DFT results

When a cobalt-for-lanthanum substitution in hexagonal lanthanum sesquioxide (spin-polarized, total moment 3 μB at charge state -1 and 2 μB at charge state -2, not the lowest-energy structure but a metastable one at charge state -1) is calculated with HISS + one-dimensional multiphonon theory with HSE06 coupling (remark: it has rearranged away from the named sites; the carrier changes its orbital on the way; from an extrapolated curve; such values missed their lab check badly, and real capture can be far faster), the σn (direct multiphonon, 300 K, q = -1) is 1.1e-16 cm².